First-principles data

Calculations on the reaction NH3(g) → NH2* + H* (dissociative adsorption) at the two atoms of the upper terrace's last dimer (bare Si and bare Si) on otherwise H-terminated Si(001)-(2×1) with rebonded SB steps (surface supercell of 4.73 nm²) with rev-vdW-DF2//r2SCAN+rVV10 (remark: not checked against measurements) yield a reactant adsorption energy (negative if bound) of -1.15 eV and an E_rxn (product vs. separated reactants) of -2.12 eV. With r2SCAN+rVV10, we obtain for the reaction O-SiCl3* + H2O → O-SiCl2(OH)* + HCl (co-reactant's ligand exchange; following O-H* + SiCl4 → O-SiCl3* + HCl; the grafted Si is bonded to one O of the surface) on amorphous SiO2 with 4.1 OH per nm² (1.45 nm² cell) (remark: not checked against measurements; one patch of a glass that a learned potential made) a reactant adsorption energy (negative if bound) of -0.55 eV, a reaction energy after desorption of the gaseous product, relative to the separated reactants of -0.14 eV, an E(separated products, best site found) − E(separated reactants) of -0.34 eV, an E_rxn with the gaseous product still adsorbed, relative to the separated reactants of -0.49 eV and a ΔE_des of the gaseous product of 0.35 eV. Calculations on the reaction N-H* + WF6 → N-WF5* + HF (first ligand exchange) on β-Si3N4(0001) with 6.0 NH2 and 6.0 NH per nm² (1.50 nm² cell) with rev-vdW-DF2//r2SCAN+rVV10 (remark: not checked against measurements; other bonds change too) yield a reactant adsorption energy (negative if bound) of -0.81 eV, a reaction energy after desorption of the gaseous product, relative to the separated reactants of -0.58 eV, an E_rxn with the gaseous product still adsorbed, relative to the separated reactants of -0.52 eV and a ΔE_des of the gaseous product of -0.06 eV. Calculations on the reaction H(g) + Cl* → HCl(g) (abstraction by a radical) at a surface Si atom on Si0.5Ge0.5(001)-2×1 with Cl surface coverage, in-plane lattice constant fixed to that of Si (ε = −2.0%) (surface supercell of 2.36 nm²) with rev-vdW-DF2//r2SCAN+rVV10 (remark: not checked against measurements; one random arrangement of the alloy) yield a reactant adsorption energy (negative if bound) of -0.05 eV, a reaction energy after desorption of the gaseous product, relative to the separated reactants of -0.50 eV, an E_rxn with the gaseous product still adsorbed, relative to the separated reactants of -0.79 eV and a ΔE_des of the gaseous product of 0.28 eV. With rev-vdW-DF2//r2SCAN+rVV10, we obtain for the etch step ClF3(g) → ClF (on 1 O) + 2 F (each on 1 Hf) (ClF3 breaking its Cl-F bond) on bare (-111) surface of monoclinic HfO2 (cell area 1.31 nm²) (remark: not checked against measurements) a reactant adsorption energy before reaction (negative means binding) of -1.13 eV and a product energy with respect to the separated reactants of -3.45 eV.